When C54 Si₂Ti in Fddd, No. 70 is calculated with RPBE, the mean density of states in a window of roughly ±0.4 eV centred on E_F is 0.366 states/eV per atom.
We ran WC on the Au_Ni defect in rhombohedral AlNi in R3̄m, No. 166 (+1.6% (0001) biaxial strain ({111} of the parent cubic lattice), 1 out of 16 replaced) and found that its mean density of states in a window of roughly ±0.4 eV centred on E_F is 0.488 states/eV per atom.